First-principles data

With DFT (r2SCAN), we obtain for Rb2Mn2CrS4 [Ima2] a ΔE<sub>f</sub> of -1.21 eV/atom.